First-principles data

(010)-oriented AgCuNiSn surface [Ama2, no. 40], 8.9 Å slab | SG4 (remark: doubtful: it includes the strain energy of another functional's geometry) | E_surf 1.06 J/m²
(11-20)-oriented LaMnSbO6 surface [P312, no. 149], 7.7 Å slab | HSE06 hybrid DFT | E_surf 1.36 J/m²